Calculated properties

According to r2SCAN, cubic double perovskite PIN has a density of 8.636 g/cm^3, a ⟨d_NN⟩ of 2.177 angstrom, a length of lattice vector a of 8.205 angstrom and a mean distance between the indium site and the 6 closest atoms of 2.125 angstrom.
At the r2SCAN level, Hf2FeCoAl8 (I4/mmm) (remark: without LO-TO splitting) shows a highest-frequency Γ mode without LO–TO splitting of 432 cm⁻¹.
At the r2SCAN level, CaB2HfO6 (R-3c) shows a lowest q = 0 optical phonon frequency ν_opt (minus sign if imaginary) of 48.83 cm⁻¹.
According to MACE-MPA-0 (machine-learned potential), Sn2Ba (P63/mmc) has a ΔH_f of -0.57 eV atom⁻¹.
At the PET-OMat-S (machine-learned potential) level, RhIr2Al3 (P4/mmm) (remark: without LO-TO splitting) shows a highest-frequency Γ mode without LO–TO splitting of 398 cm⁻¹.
According to r2SCAN, Pt5ScSi (P4/mmm) has a phonon-induced electrical resistivity parallel to the basal plane at room temperature of 8.656 micro-ohm cm, a c-axis electron-phonon resistivity at room temperature of 13.59 micro-ohm cm, an electron-phonon coupling constant λ of 0.177 and an electronic mean free path ℓ at room temperature of 22.10 nm.
At the MN15-L level, Cu3AsSe3S (R3m) (under an applied pressure of 4 GPa) shows a density of states within about 0.2 eV of the Fermi energy of 0.218 states/eV per atom.
According to r2SCAN, AgScS2 (C2) has a computed VBM–CBM gap of 1.24 eV.
According to HSE06, CoFeSi2 (P4/mmm) has a ΔH_f of -0.13 eV atom⁻¹.
At the PBEsol level, Al3PAs2 (P3m1) shows a bulk modulus K of 77 GPa.
At the r2SCAN+D3(BJ) level, Hg3As2BrCl (P1) shows a ΔH_f of -0.37 eV atom⁻¹.
At the PBEsol level, Cs2Al2SeS3 (Pm) (remark: doubtful) shows a direction-averaged hole mass m_h (harmonic mean) of 3.216 m_e.